When an intermediate of the gas-phase ligand exchange Ru(CH3)Cp(CO)2 + GeH4 → RuHCp(CO)2 + GeH3CH3 (spin singlet, Ru-C retained and Ru-H formed, other reacting bonds absent) is calculated with ωB97X-D3(BJ), the distance between the Ru and C atoms whose bond is broken in the reaction is 2.19 angstrom, the Mayer bond order (MBO) of the Ru–C bond cleaved during the reaction is 0.78, the distance between the Ge and H atoms whose bond is broken in the reaction is 2.08 angstrom, the Mayer bond order (MBO) of the Ge–H bond cleaved during the reaction is 0.14, the Ru-H bond distance (bond that forms during the reaction) is 1.56 angstrom and the Mayer bond order of the Ru–H bond formed in the reaction is 0.77.